DFT results

Ta2W3Mo2 [R-3m] by PET-MAD-S 1.6 (machine-learned potential) → G$_H$ 96.92 GPa, aggregate Young's modulus Y (VRH) 250.3 GPa, C11 330.1 GPa, C12 134.3 GPa, C13 136.0 GPa, C33 324.3 GPa